Formula, Space group, System, Functional, Remark, Result
orthorhombic Cu₂HgSiS₄, Pmn2₁, "C-for-S substitution (site 1 of 3), on 1 of 16 sublattice sites", HSE06 hybrid DFT, -, substitution energy 4.43 eV
rhombohedral Y₈SnSb₃Te₄, R3̄m, "neutral Te-on-Sb antisite, simulation box of 32 atoms", DFT-LDA, -, D(E) averaged from about 0.4 eV below to about 0.4 eV above EF 0.404 states/eV per atom
tetragonal EuRu₂Si₂, I4/mmm, -, SevenNet-l3i5 (machine-learned potential), -, single-crystal elastic constant C44 48.67 GPa; Poisson's ratio from the Hill-averaged bulk and shear moduli 0.294; vL (polycrystal) 5.100 km s⁻¹; vt (polycrystal) 2.753 km s⁻¹; elastic Debye temperature θD 351.5 K
BaInAlTe4, P4/nbm, "(101) surface, 8.1 Å film", r2SCAN meta-GGA, -, computed direct band gap 1.632 eV
(112̄0) rhombohedral BaSrZnAl surface, R3m, 4.5 Å thick film, DFT-LDA, -, computed electronic band gap 0.00 eV
tetragonal Mg₂CdZn₂O₅, I4̄m2, "La-for-Mg substitution, on 1 of 10 sublattice sites", r2SCAN meta-GGA, -, computed widest band gap in the vicinity of the Fermi level 1.601 eV; computed gap between the highest occupied and lowest unoccupied levels 0.000 eV
monoclinic TaNbO₅, Cm, -, MACE-MPA-0 (machine-learned potential), -, elastic Debye temperature θD 302.4 K
cubic HfCo₅, F4̄3m, "Cu-for-Co substitution (16-fold site), on 1 of 20 sublattice sites", r2SCAN meta-GGA, doubtful: it includes the strain energy of another functional's geometry, substitution energy 0.13 eV
(112̄0) rhombohedral BaRhCu₂ surface, R3̄m, 8.5 Å thick film, HSE06 hybrid DFT, -, D(E) averaged from about 0.2 eV below to about 0.2 eV above EF 0.385 states/eV per atom
(101̄0) hexagonal LaNiIn surface, P6̄2m, 12.8 Å thick film, HSE06 hybrid DFT, doubtful: it includes the strain energy of another functional's geometry, E_surf 1.11 J/m^2
(100) monoclinic CrAs₂ surface, C2/m, 11.5 Å thick film, PBEsol+DMFT, -, highest long-lived on-site d-electron moment in the paramagnetic (PM) phase 1.798 μ_B; largest instantaneous d-shell magnetic moment 2.588 μ_B
(112̄0) hexagonal KZnP surface, P6₃/mmc, 6.1 Å thick film, HSE06 hybrid DFT, -, mean nearest-neighbor separation 2.567 angstrom; height difference between the highest and lowest nuclei in the film 4.684 angstrom; minimum interatomic distance 2.205 angstrom
(010) monoclinic SrCuInSe₃ surface, P2₁/m, 6.1 Å thick film, r2SCAN+D3(BJ)-ATM, -, E_surf 0.71 J/m^2
(101̄0) trigonal Pt₂Ag surface, P3̄m1, 11.9 Å thick film, HSE06 hybrid DFT, -, D(E) averaged from about 0.2 eV below to about 0.2 eV above EF 0.608 states/eV per atom
Cd6S5Se, Cm, "neutral S vacancy (site 4 of 5), 24-atom cell, from the pure elements", PET-OMat-S (machine-learned potential), -, defect formation enthalpy ΔHf 2.62 eV
Au4Li2Pd, Immm, -, r2SCAN meta-GGA, -, bulk elastic modulus 107 GPa
orthorhombic V₂CO, Cmcm, -, PBEsol+DMFT, -, highest long-lived on-site d-electron moment in the paramagnetic (PM) phase 0.198 μ_B; largest instantaneous d-shell magnetic moment 1.759 μ_B; QP mass enhancement 1.329
Ru₃Ga₂Al, -, "(010) slab, ~13 Å slab cut parallel to {110} of the cubic parent structure, with In occupying the outermost Ga sites", r2SCAN meta-GGA, -, D(E) averaged from about 0.2 eV below to about 0.2 eV above EF 0.929 states/eV per atom
orthorhombic ScOCl, Pmmn, "free-standing 2D crystal, layer count 1", rVV10, -, energy of cleavage 0.25 J/m^2
(100) tetragonal TiMo₈ surface, I4/mmm, 9.4 Å thick film, HSE06 hybrid DFT, -, workfunction 4.06 eV
cubic NbIr₃, Pm3̄m, "Zn-for-Nb substitution, on 1 of 8 sublattice sites", LDA (VWN), -, D(E) averaged from about 0.4 eV below to about 0.4 eV above EF 0.555 states/eV per atom
trigonal Ti₆NO₂, P3̄1m, -, HSE06 hybrid DFT, -, computed electronic band gap 0.00 eV
Pd4NiAlP, P4/mmm, "Cu substituting for Pd, 1 in 16", HISS, -, D(E) averaged from about 0.4 eV below to about 0.4 eV above EF 0.171 states/eV per atom
tetragonal Mg₅La₄Y, P4/mmm, -, PET-OMat-S (machine-learned potential), -, bulk elastic modulus 34 GPa